## TaLaAs2 (R-3m, #166)
PBEsol results
bulk modulus K: 113 GPa